DFT results

We ran WC on tetragonal TaTiCo₄Al₂ in P4/mmm and found that its density of states within about 0.2 eV of the Fermi energy is 0.577 states/eV per atom, its spin polarization P close to the Fermi level is 42.88 % and its highest spin moment of any atom is 0.716 Bohr magnetons. When tetragonal ordered Mg₃Ga₀.₅Al₀.₅ in P4/mmm is calculated with HSE06 hybrid DFT, the atomic volume is 20.7 Å³ per atom. When tetragonal Ti₂FeAuCo₂Al₂ in P4̄m2 is calculated with SevenNet-l3i5 (machine-learned potential) (remark: doubtful: it relaxed to a cell whose proportions differ from the given one's by over 8%), the atomic volume is 13.3 Å³ per atom. When bromide of Millon's base (Hg₂NBr) is calculated with PET-MAD-S 1.6 (machine-learned potential), the atomic volume is 27.2 Å³ per atom. We ran DFT (PBEsol) on tetragonal KLaRu₂O₆ in P4/mmm (remark: doubtful) and found that its atomic volume is 11.9 Å³ per atom. When trigonal Hf₃PtS₈ in P3̄m1 is calculated with rSCAN, the m_e* is 0.61 m0. We ran HSE06 hybrid DFT on LaAu2Cu2 in I4/mmm and found that its density of states within about 0.2 eV of the Fermi energy is 0.386 states/eV per atom. When tetragonal ordered TiTa₀.₅Nb₀.₅Co₆ in P4/mmm (-0.8% [100] uniaxial strain) is calculated with DFT (PBEsol), the computed E_gap is 0.00 eV.